DFT results

PBEsol gives MnFe4Pd4Ni in P4mm a density of states within about 0.2 eV of the Fermi energy of 0.692 states/eV per atom, a spin polarization ratio near the Fermi energy of -51.90 % and a maximum local spin moment of 3.432 μB. mBEEF gives Nb4W2Mo3 in P-3m1, no. 164 (remark: doubtful) a density of states within about 0.2 eV of the Fermi energy of 0.553 states/eV per atom. WC gives Co7Ni in Fm-3m a density of states within about 0.2 eV of the Fermi energy of 1.167 states/eV per atom, a spin polarization ratio near the Fermi energy of -75.60 % and a maximum local spin moment of 1.689 μB. HISS gives Hg2ZnTe3 in P-3m1, no. 164 a density of states within about 0.2 eV of the Fermi energy of 0.426 states/eV per atom. PBEsol gives HfTi3C2N2 in Pmmm (-0.5% biaxial strain in the (001) plane) a density of states within about 0.2 eV of the Fermi energy of 0.276 states/eV per atom, a strain-induced change in total energy of 0.993 meV/atom and an average in-plane normal stress (+ tensile, − compressive) of -3.098 GPa. WC gives MgSn in Pm-3m a density of states within about 0.2 eV of the Fermi energy of 0.477 states/eV per atom. r2SCAN+SOC gives AuCu2Ag in I-4m2, no. 119 a density of states within about 0.2 eV of the Fermi energy of 0.266 states/eV per atom and a mean carrier speed at the Fermi energy of 11.52 10⁵ m/s. TASK gives La4PdAg3 in Pmm2, no. 25 (+1.5% biaxial strain in the (001) plane) a density of states within about 0.2 eV of the Fermi energy of 0.749 states/eV per atom. r²SCAN gives Sr2Fe2OSe2F2 in I4/mmm, no. 139 (spins ferromagnetic) a density of states within about 0.2 eV of the Fermi energy of 0.233 states/eV per atom, a spin polarization ratio near the Fermi energy of -99.99 % and a maximum local spin moment of 3.536 μB. r²SCAN gives Mn4FeAl2O in P-3m1 a density of states within about 0.2 eV of the Fermi energy of 0.511 states/eV per atom, a spin polarization ratio near the Fermi energy of -51.86 % and a maximum local spin moment of 3.859 μB. PBEsol gives MgMn2Rh3 in P4/mmm, no. 123 a density of states within about 0.2 eV of the Fermi energy of 0.817 states/eV per atom, a spin polarization ratio near the Fermi energy of 72.78 % and a maximum local spin moment of 3.214 μB. r²SCAN gives HfTi5C4 in P3m1, no. 156 (at 8 GPa) a density of states within about 0.2 eV of the Fermi energy of 0.293 states/eV per atom. PBEsol gives NiCoPd3Al in P-6m2, no. 187 (on the lattice of NiAuPd3Al) a density of states within about 0.2 eV of the Fermi energy of 1.177 states/eV per atom, a spin polarization ratio near the Fermi energy of -67.82 % and a maximum local spin moment of 2.036 μB. r²SCAN predicts that Fe3CoPt2Ni2 in Pmmm, no. 47 has a density of states within about 0.2 eV of the Fermi energy of 0.528 states/eV per atom, a spin polarization ratio near the Fermi energy of -43.98 % and a maximum local spin moment of 3.103 μB. r²SCAN gives NiCo2Pd in P3m1, no. 156 a density of states within about 0.2 eV of the Fermi energy of 0.795 states/eV per atom, a mean carrier speed at the Fermi energy of 3.767 10⁵ m/s, a spin polarization ratio near the Fermi energy of -62.13 %, a maximum local spin moment of 1.998 μB and an orbital magnetic moment of the most magnetic element of 0.092 μB. r²SCAN gives Ag4Au5Zn in P2/m a density of states within about 0.2 eV of the Fermi energy of 0.263 states/eV per atom.